Computed values

| Crystal | System | Theory | Remark | Energetically favored charge state with the Fermi level at the top of the valence band of amorphous HfO2 [e] | q(E_F = E_CBM), a-HfO2 [e] |
|---|---|---|---|---|---|
| oxygen vacancy (V_O) close to the interface between amorphous HfO2 and amorphous Al2O3 | 3.0 Å deep in the a-HfO2 layer measured from interface 1, bonded to 3 Hf | TASK | one site in one model; shallow levels aren't counted; a lower structure may be missing | 2 | 0.00 |